Calculated properties

a-HfO2 with a surface OH coverage of 6.7 per nm², tetrakis(dimethylamido)hafnium adsorbed on a full inhibitor layer of (dimethylamino)dimethyl(3,3,3-trifluoropropyl)silane (bound by SiMe2(C2H4CF3)(NMe2) + H* → SiC5H10F3* + C2H7N; 1.7 per nm²), in-plane cell area 1.19 nm² / r²SCAN+rVV10 (remark: not checked against measurements; one patch of a glass that a learned potential made) / molecular adsorption energy (negative if bound): -0.80 eV
clean copper (111) surface, reaction Mo(PhEt)2 → C16H19Mo* + H* (by C-H scission; Mo(PhEt)2 = bis(ethylbenzene)molybdenum), lateral cell area 1.48 nm², under 10 Pa of gas / transition-state theory on r²SCAN+rVV10 (remark: this method missed its lab check on sticking probabilities; the path was followed in a higher electronic state; the saddle may be that of another motion; with estimated vibrations) / log10 of the reverse rate constant in s⁻¹ (250 °C): -3.9
clean tungsten (110) surface, reaction Mo(NMe2)4 → Mo(NMe2)3* + NMe2* (Mo(NMe2)4 = tetrakis(dimethylamido)molybdenum) at a full inhibitor layer of butanethiol (bound by BuSH → C4H9S* + ½ H2; 6.1 per nm²), less one molecule per cell,, in-plane cell area 1.48 nm² / rev-vdW-DF2//r²SCAN+rVV10 (remark: not checked against measurements; from a constrained structure, not a true saddle; its electronic state is in doubt; the reference layer relaxed to a lower form) / transition-state energy (relative to the separated reactants): 6.79 eV / activation barrier (from the adsorbed state): 7.29 eV / shift of the transition-state energy by the inhibitor (inhibited less uninhibited surface, each at its best site): 11.03 eV
a-SiO2 with a surface OH coverage of 4.1 per nm², reaction O-[C3H9Si]* + Ta(NtBu)(NMe2)3 → O-Ta(NtBu)(NMe2)2* + [C3H9Si]NMe2 (Ta(NtBu)(NMe2)3 = (tert-butylimido)tris(dimethylamido)tantalum) at a full inhibitor layer of (dimethylamino)trimethylsilane (bound by SiMe3(NMe2) + H* → SiC3H9* + C2H7N; 2.8 per nm²), less one molecule per cell,, lateral cell area 1.45 nm², under 10 Pa of gas / transition-state theory on r²SCAN+rVV10 (remark: not checked against measurements; from a constrained structure, not a true saddle; one patch of a glass that a learned potential made; the slab has a lower form; the true top may be higher; with estimated vibrations) / log10 of the net rate per site in s⁻¹, ignoring competing reactions (150 °C): -14.8 / log10 of the net rate per site in s⁻¹, ignoring competing reactions (250 °C): -12.7 / log10 of the net rate per site in s⁻¹, ignoring competing reactions (350 °C): -11.2
bare TiN(100) surface, reaction [C11H19O2]* + Ru(EtCp)2 → EtCp* + [C11H19O2]Ru(EtCp)* (Ru(EtCp)2 = bis(ethylcyclopentadienyl)ruthenium) at a full inhibitor layer of 2,2,6,6-tetramethyl-3,5-heptanedione (enol) (bound by Hthd → C11H19O2* + ½ H2; 1.7 per nm²), lateral cell area 1.78 nm², under 10 Pa of gas / transition-state theory on rev-vdW-DF2//r²SCAN+rVV10 (remark: not checked against measurements; from a constrained structure, not a true saddle; its electronic state is in doubt; with estimated vibrations) / Arrhenius activation energy of the reaction from the adsorbed state (250 °C): 6.37 eV / log10 of the rate constant of the reaction from the adsorbed state in s⁻¹ (250 °C): -47.9 / log10 of the reaction probability per collision (250 °C): -61.2
amorphous TiO2 with 4.1 OH per nm², carrying the product of O-H* + Ru(chd)(CO)3 → O-Ru(CO)3(chd·H)*, reaction Ru(CO)3(chd·H)* + H2 → Ru(CO)2(chd·H)(H2)* + CO, in-plane cell area 1.46 nm² / r²SCAN+rVV10 (remark: not checked against measurements; a lower path may exist; one patch of a glass that a learned potential made; the ligand could probably leave far faster unaided) / activation barrier (from the adsorbed state): 1.43 eV / transition-state energy (relative to the separated reactants): 1.29 eV
clean ruthenium (0001) surface, reaction Ru(tmm)(CO)3 → C7H5O3Ru* + H* (by C-H scission; Ru(tmm)(CO)3 = tricarbonyl(trimethylenemethane)ruthenium) at a full inhibitor layer of acetone (bound by acetone → C3H5O* + ½ H2; 4.4 per nm²), less one molecule per cell,, lateral cell area 1.57 nm², under 10 Pa of gas / transition-state theory on rev-vdW-DF2//r²SCAN+rVV10 (remark: not checked against measurements; a lower path may exist; an unconfirmed saddle; the inhibitors move aside, over an unknown barrier; with estimated vibrations) / log10 of the rate constant of the reaction from the adsorbed state in s⁻¹ (250 °C): 5.6
amorphous Si3N4, surface groups: 4.3 NH2/nm² + 4.3 NH/nm², reaction C4H7O2* + H2O → nPrCOOH + OH* at a full inhibitor layer of butanoic acid (bound by nPrCOOH + NH2* → C4H7O2* + NH3; 4.3 per nm²), lateral cell area 1.16 nm², under 10 Pa of gas / transition-state theory on optB88-vdW//r²SCAN+rVV10 (remark: r2SCAN+rVV10 missed its lab check on layers' densities and losses; a higher saddle may lie on the way; a lower path may exist; an unconfirmed saddle; its edge-sharing tetrahedra may be unusually reactive; one patch of a glass that a learned potential made; the loss may only thin the layer; the slab has a lower form; with estimated vibrations) / log10 of the net rate per site in s⁻¹, ignoring competing reactions (150 °C): -1.6 / log10 of the net rate per site in s⁻¹, ignoring competing reactions (250 °C): -0.7 / log10 of the net rate per site in s⁻¹, ignoring competing reactions (350 °C): 0.0 / log10 of the net rate per site in s⁻¹, ignoring competing reactions (450 °C): 0.5